DFT results

MoAl₅ in R-3c, #167 was studied in r2SCAN, where its states at the Fermi level per eV per atom of its element (Mo 4d) equals 0.56 and its states at the Fermi level per eV per atom of its element (Al 3p) equals 0.12.
ordered ScIn₀.₅Al₀.₅ in P4/mmm, #123 was studied in r2SCAN, where its states at the Fermi level per eV per atom of its element (Sc 3d) equals 0.81, its states at the Fermi level per eV per atom of its element (In 5s) equals 0.012, its states at the Fermi level per eV per atom of its element (In 5p) equals 0.20 and its states at the Fermi level per eV per atom of its element (Al 3p) equals 0.17.
Within r2SCAN, NbW₃Fe₈ in P3m1, #156 is found to have a states at the Fermi level per eV per atom of its element (Nb 4d) of 0.68, a states at the Fermi level per eV per atom of its element (W 5d) of 0.59 and a states at the Fermi level per eV per atom of its element (Fe 3d) of 0.46.
Er₅Co₂Te₂ in Cmcm, #63 was studied in r2SCAN, where its states at the Fermi level per eV per atom of its element (Er 5d) equals 0.57, its states at the Fermi level per eV per atom of its element (Co 3d) equals 0.40, its states at the Fermi level per eV per atom of its element (Te 5s) equals 0.008 and its states at the Fermi level per eV per atom of its element (Te 5p) equals 0.059.
Within r2SCAN, Rh₂VSn in I4/mmm, #139 is found to have a states at the Fermi level per eV per atom of its element (Rh 4d) of 0.17, a states at the Fermi level per eV per atom of its element (V 3d) of 0.98, a states at the Fermi level per eV per atom of its element (Sn 5s) of 0.016 and a states at the Fermi level per eV per atom of its element (Sn 5p) of 0.075.
FeInO in P4/mmm, #123 was studied in r2SCAN+rVV10, where its states at the Fermi level per eV per atom of its element (Fe 3d) equals 0.40, its states at the Fermi level per eV per atom of its element (In 5s) equals 0.064, its states at the Fermi level per eV per atom of its element (In 5p) equals 0.55 and its states at the Fermi level per eV per atom of its element (O 2p) equals 0.10.
Within r2SCAN, Y₆Cu₅Ga in Cmmm, #65 is found to have a states at the Fermi level per eV per atom of its element (Y 4d) of 0.65, a states at the Fermi level per eV per atom of its element (Cu 3d) of 0.080, a states at the Fermi level per eV per atom of its element (Ga 4s) of 0.018 and a states at the Fermi level per eV per atom of its element (Ga 4p) of 0.51.
Within r2SCAN, Ni₇In₂GaAs₂ in C2/m, #12 is found to have a states at the Fermi level per eV per atom of its element (Ni 3d) of 0.36, a states at the Fermi level per eV per atom of its element (In 5s) of 0.13, a states at the Fermi level per eV per atom of its element (In 5p) of 0.26, a states at the Fermi level per eV per atom of its element (Ga 4s) of 0.039, a states at the Fermi level per eV per atom of its element (Ga 4p) of 0.13 and a states at the Fermi level per eV per atom of its element (As 4s) of 0.042.
Within r2SCAN, Ta3VW in C2/m is found to have a states at the Fermi level per eV per atom of its element (Ta 5d) of 0.62, a states at the Fermi level per eV per atom of its element (V 3d) of 1.00 and a states at the Fermi level per eV per atom of its element (W 5d) of 0.49.
Sr₂AlSnTe₅ in Cmc2₁, #36 was studied in r2SCAN+rVV10, where its states at the Fermi level per eV per atom of its element (Sr 4d) equals 0.079, its states at the Fermi level per eV per atom of its element (Al 3p) equals 0.053, its states at the Fermi level per eV per atom of its element (Sn 5s) equals 0.54, its states at the Fermi level per eV per atom of its element (Sn 5p) equals 0.13, its states at the Fermi level per eV per atom of its element (Te 5s) equals 0.007 and its states at the Fermi level per eV per atom of its element (Te 5p) equals 0.31.
Within r2SCAN, Cu₃GaCr₈Se₁₆ in R3m, #160 is found to have a states at the Fermi level per eV per atom of its element (Cu 3d) of 0.42, a states at the Fermi level per eV per atom of its element (Ga 4s) of 0.005, a states at the Fermi level per eV per atom of its element (Ga 4p) of 0.019, a states at the Fermi level per eV per atom of its element (Cr 3d) of 0.19 and a states at the Fermi level per eV per atom of its element (Se 4p) of 0.35.
Within r2SCAN, Mg₂AgSn in P4/mmm, #123 is found to have a states at the Fermi level per eV per atom of its element (Ag 4d) of 0.048, a states at the Fermi level per eV per atom of its element (Sn 5s) of 0.040 and a states at the Fermi level per eV per atom of its element (Sn 5p) of 0.59.
GdBi (gadolinium monobismuthide) in Fm-3m, #225 was studied in r2SCAN+rVV10, where its states at the Fermi level per eV per atom of its element (Gd 5d) equals 0.13, its states at the Fermi level per eV per atom of its element (Gd 4f) equals 0.022, its states at the Fermi level per eV per atom of its element (Bi 6s) equals 0.00 and its states at the Fermi level per eV per atom of its element (Bi 6p) equals 0.082.
Within r2SCAN, CaSc₂Mg₃ in P4/mmm, #123 is found to have a states at the Fermi level per eV per atom of its element (Ca 3d) of 0.72 and a states at the Fermi level per eV per atom of its element (Sc 3d) of 1.06.
Y2SbSe in Pmmn was studied in r2SCAN+rVV10, where its states at the Fermi level per eV per atom of its element (Y 4d) equals 0.54, its states at the Fermi level per eV per atom of its element (Sb 5s) equals 0.004, its states at the Fermi level per eV per atom of its element (Sb 5p) equals 0.095 and its states at the Fermi level per eV per atom of its element (Se 4p) equals 0.054.
Within r2SCAN, ScZr₂Fe in Pnma, #62 is found to have a states at the Fermi level per eV per atom of its element (Sc 3d) of 0.85, a states at the Fermi level per eV per atom of its element (Zr 4d) of 1.00 and a states at the Fermi level per eV per atom of its element (Fe 3d) of 0.77.
LuNiBC in P4/nmm, #129 was studied in r2SCAN, where its states at the Fermi level per eV per atom of its element (Lu 5d) equals 0.19, its states at the Fermi level per eV per atom of its element (Lu 4f) equals 0.004, its states at the Fermi level per eV per atom of its element (Ni 3d) equals 0.16, its states at the Fermi level per eV per atom of its element (B 2p) equals 0.11 and its states at the Fermi level per eV per atom of its element (C 2p) equals 0.11.
Within r2SCAN, Sr₂MgGa₃Sn₄ in P-4m2, #115 is found to have a states at the Fermi level per eV per atom of its element (Sr 4d) of 0.17, a states at the Fermi level per eV per atom of its element (Ga 4s) of 0.12, a states at the Fermi level per eV per atom of its element (Ga 4p) of 0.19, a states at the Fermi level per eV per atom of its element (Sn 5s) of 0.066 and a states at the Fermi level per eV per atom of its element (Sn 5p) of 0.26.
V2Ga in Cmcm was studied in r2SCAN, where its states at the Fermi level per eV per atom of its element (V 3d) equals 0.86, its states at the Fermi level per eV per atom of its element (Ga 4s) equals 0.010 and its states at the Fermi level per eV per atom of its element (Ga 4p) equals 0.14.
BaMgAu2 in R-3m was studied in r2SCAN, where its states at the Fermi level per eV per atom of its element (Ba 5d) equals 0.74 and its states at the Fermi level per eV per atom of its element (Au 5d) equals 0.040.
Within r2SCAN, NiPt₅Ag₂ in I4/mmm, #139 is found to have a states at the Fermi level per eV per atom of its element (Ni 3d) of 1.13, a states at the Fermi level per eV per atom of its element (Pt 5d) of 0.90 and a states at the Fermi level per eV per atom of its element (Ag 4d) of 0.097.
Within r2SCAN, NbPd₆Sb in P4/mmm, #123 is found to have a states at the Fermi level per eV per atom of its element (Nb 4d) of 1.08, a states at the Fermi level per eV per atom of its element (Pd 4d) of 0.37, a states at the Fermi level per eV per atom of its element (Sb 5s) of 0.022 and a states at the Fermi level per eV per atom of its element (Sb 5p) of 1.18.
Ti₂Co₂Zn in P4/mbm, #127 was studied in r2SCAN, where its states at the Fermi level per eV per atom of its element (Ti 3d) equals 1.07, its states at the Fermi level per eV per atom of its element (Co 3d) equals 0.64 and its states at the Fermi level per eV per atom of its element (Zn 3d) equals 0.018.
Ca₂Pd₆BiSb in C2/m, #12 was studied in r2SCAN, where its states at the Fermi level per eV per atom of its element (Ca 3d) equals 0.13, its states at the Fermi level per eV per atom of its element (Pd 4d) equals 0.17, its states at the Fermi level per eV per atom of its element (Bi 6s) equals 0.045, its states at the Fermi level per eV per atom of its element (Bi 6p) equals 0.29, its states at the Fermi level per eV per atom of its element (Sb 5s) equals 0.044 and its states at the Fermi level per eV per atom of its element (Sb 5p) equals 0.31.